Calculated properties

W₂TiMoTe₈ [No. 187]; DFT (PBEsol); average DOS within approximately ±0.4 eV of the Fermi level: 0.292 states/eV per atom
CaY2ZrP4 [P2/m], Nb substituting for Zr, 1 in 4; hybrid DFT (HSE06); average DOS within approximately ±0.4 eV of the Fermi level: 0.126 states/eV per atom
orthorhombic SrCuO₂, substitutional Cd on the Cu site (Cd_Cu), 1 out of 8; DFT (r2SCAN); average DOS within approximately ±0.4 eV of the Fermi level: 0.214 states/eV per atom
Ti₂Nb₃CN₄ [No. 187], neutral C self-interstitial (Cᵢ), calculated in a cell of 40 atoms; hybrid DFT (HSE06); average DOS within approximately ±0.4 eV of the Fermi level: 0.287 states/eV per atom
TaMoN [No. 129], substitutional vanadium on the Ta site, 1 out of 8; DFT (PBEsol); average DOS within approximately ±0.4 eV of the Fermi level: 0.319 states/eV per atom
VNi6In [P4/mmm]; WC; average DOS within approximately ±0.4 eV of the Fermi level: 0.676 states/eV per atom
Ni₃CuAl₄ [No. 229], neutral Al vacancy (V_Al), calculated in a cell of 32 atoms; DFT (PBEsol); average DOS within approximately ±0.4 eV of the Fermi level: 0.386 states/eV per atom
beta-MoGe₂ [No. 139], substitutional Al on the Ge site (Al_Ge), 1 out of 18; HSE12; average DOS within approximately ±0.4 eV of the Fermi level: 0.186 states/eV per atom
Hf₂TiS₂Se₄ [No. 164]; MS-B86bl; average DOS within approximately ±0.4 eV of the Fermi level: 0.225 states/eV per atom
NiAs-type TiSe [No. 194], substitutional Ir on the Ti site (Ir_Ti), 1 out of 18; r2SCAN+SOC (remark: doubtful: the cells may differ in a second way, such as a distortion that only some of them made, so their differences needn't come from the stated change); average DOS within approximately ±0.4 eV of the Fermi level: 0.730 states/eV per atom
Pd₂AgSn [No. 225], substitutional Ni on the Pd site (Ni_Pd), doped with 25% nickel; DFT (r2SCAN); average DOS within approximately ±0.4 eV of the Fermi level: 0.437 states/eV per atom
A15 Nb₃Sn, substitutional W on the Sn site (W_Sn), 1 out of 8; DFT (PBEsol); average DOS within approximately ±0.4 eV of the Fermi level: 1.024 states/eV per atom
NpSi₃ [No. 123], substitutional Ta on the Np site (Ta_Np), 1 out of 8; DFT (r2SCAN); average DOS within approximately ±0.4 eV of the Fermi level: 0.666 states/eV per atom; DOS spin polarization near EF: 8.84 %; net spin magnetic moment per cell: 3.155 μ_B; maximum spin magnetic moment on a single atom: 3.017 μ_B
BaIr2BAs [I4mm], P substituting for As, 1 in 5; vdW-DF-C09; average DOS within approximately ±0.4 eV of the Fermi level: 0.324 states/eV per atom
ordered TiPtS₁.₅Se₂.₅ [No. 6], substitutional P on the S site (P_S) (site 3 of 3), 1 out of 6; r2SCAN+D3(BJ); average DOS within approximately ±0.4 eV of the Fermi level: 0.299 states/eV per atom
Pt3Ni4Ge4 [P3m1], neutral Ni vacancy (next to 6 Ge, 3 Ni and 4 Pt), 33-atom cell; BEEF-vdW; average DOS within approximately ±0.4 eV of the Fermi level: 0.468 states/eV per atom